Q: What does HSE12 give for a (010) slab of LiAg3Ru2O6 in C2/m, no. 12 (8.9 Å film)?
A: The highest spin moment of any atom is 0.948 Bohr magnetons.

Task: estimate the r2SCAN result for MgV2O2F6 in C2, no. 5.
Answer: highest spin moment of any atom 0.850 Bohr magnetons

Task: estimate the HSE06 result for a (001) slab of NiVO4 in C2/m, no. 12 (12.0 Å film).
Answer: highest spin moment of any atom 1.031 Bohr magnetons

Q: What does LDA give for Sc2TiVO6 in R3 (remark: not the ground state)?
A: The highest spin moment of any atom is 1.782 Bohr magnetons.

Task: estimate the WC result for a neutral Ca interstitial in CaZnAsH in R-3m (56-atom cell).
Answer: highest spin moment of any atom 0.000 Bohr magnetons

Task: estimate the PBEsol+U+SOC result for CrPO5 in P4/n, no. 85.
Answer: highest spin moment of any atom 1.192 Bohr magnetons and largest single-atom μ_orb (magnitude) 0.023 Bohr magnetons

Task: estimate the HSE06 result for a (001) slab of Tl2RuCl2Br4 in C2/m, no. 12 (17.5 Å film).
Answer: highest spin moment of any atom 1.628 Bohr magnetons

Q: What does HSE12 give for Cm3CdO4 in R-3m, no. 166?
A: The highest spin moment of any atom is 6.573 Bohr magnetons.

Q: What does HISS give for SrMnZrN3 in P2_1/m, no. 11?
A: The highest spin moment of any atom is 2.458 Bohr magnetons.

Task: estimate the r²SCAN+rVV10 result for α-ferrous sulfate in Cmcm, no. 63.
Answer: highest spin moment of any atom 3.537 Bohr magnetons
When it is measured, the ordered moment is 4.1 μB (CrVO4 type, for Fe).

Q: What does r2SCAN give for CaCuF5 in C2/c, no. 15 (remark: not the ground state)?
A: The highest spin moment of any atom is 1.265 Bohr magnetons.

Task: estimate the r2SCAN result for the point defect Fe_Zn in ilmenite-type zinc metagermanate in R-3, no. 148 (1 in 8).
Answer: highest spin moment of any atom 3.562 Bohr magnetons